Computed values

reactant complex of the gas-phase protolysis Ni(dmap)2 + CH3OH → Ni(CH3O)(dmap) + Hdmap, singlet; Hdmap: 1-dimethylamino-2-propanol, dmap: 1-dimethylamino-2-propoxide | ωB97X-D3(BJ) | Ni-O bond length (bond that breaks during the reaction) 1.86 Å | Ni-O MBO (bond broken on reaction) 1.12 | H-O bond length (bond that breaks during the reaction) 0.99 Å | H-O MBO (bond broken on reaction) 0.90 | r(Ni–O) for the bond made in the reaction 3.53 Å | bond order (Mayer) of the Ni–O bond formed on going from reactants to products 0.00